{"compound": "CdSnS3", "space_group": "Pnma, #62", "method": "DFT-HSE06", "calculated direct band gap [eV]": 0.674}